Calculated properties

[r2SCAN+rVV10] InSbO3 in P21/c: mass density = 6.69 g/cc, decomposition energy (negative if stable) = 95 meV atom⁻¹, atomisation energy per atom = 4.38 eV/atom
[DFT-r2SCAN] ScMoN₂ (scandium molybdenum nitride) in P3m1: mass density = 6.66 g/cc, decomposition energy (negative if stable) = 83 meV atom⁻¹, atomisation energy per atom = 6.09 eV/atom, DOS(E_F) = 0.35 per eV per atom
[r2SCAN+rVV10] Tl₂PbIn₂Te₃ (thallium lead indium telluride) in I4cm: mass density = 8.10 g/cc, decomposition energy (negative if stable) = 35 meV atom⁻¹, atomisation energy per atom = 2.91 eV/atom, DOS(E_F) = 0.01 per eV per atom
[DFT-r2SCAN] AgZrO₃ (silver zirconium oxide) in Im-3: mass density = 6.54 g/cc, decomposition energy (negative if stable) = 94 meV atom⁻¹, atomisation energy per atom = 5.63 eV/atom, DOS(E_F) = 0.42 per eV per atom